With GGA-PBEsol, we obtain for tetragonal ordered Sc0.625In0.375N [P4mm] a B_0 of 199 GPa.

Calculations on orthorhombic AgCuAu2Sn2 [Cmme] with PET-OMat-S (machine-learned potential) yield a B_0 of 85 GPa.

With PBEsol+D3, we obtain for tetragonal Rb2CdF4 [I4/mmm] a B_0 of 47 GPa.

Calculations on Ta3Mo2Rh [Cmmm] with GGA-PBEsol yield a B_0 of 253 GPa.

Calculations on tetragonal Au3In4Sn2 [I-4m2] with PET-OMat-S (machine-learned potential) yield a B_0 of 45 GPa.

With GGA-PBEsol, we obtain for orthorhombic CaMg2Ir [Cmcm] a B_0 of 57 GPa.

With GGA-PBEsol, we obtain for monoclinic ordered Al0.25In0.75S [Pm] a B_0 of 32 GPa.

With GGA-PBEsol, we obtain for cubic Ge5Sb3 [Pm-3m] a B_0 of 71 GPa.

With MACE-MPA-0 (machine-learned potential), we obtain for monoclinic SnSi2N4 [Pm] a B_0 of 144 GPa.

With SevenNet-l3i5 (machine-learned potential), we obtain for Na2MgIrO4 [P2/m] a B_0 of 102 GPa.

With PET-MAD-S 1.6 (machine-learned potential), we obtain for orthorhombic Y3Cu4Ga4 [Immm] a B_0 of 84 GPa.

With PET-OMat-S (machine-learned potential), we obtain for Zr4CoPt [I422] a B_0 of 124 GPa.

With SevenNet-0 (machine-learned potential), we obtain for tetragonal Nb5Mo4Fe [P4/mmm] a B_0 of 223 GPa.

With SevenNet-l3i5 (machine-learned potential), we obtain for CrMoPt2Ni12 [Cmmm] a B_0 of 215 GPa.

With GGA-PBEsol, we obtain for TaNbMoMn [F-43m] a B_0 of 239 GPa.

With HSE, we obtain for Pt2Cu3 [P4/mmm] a B_0 of 177 GPa.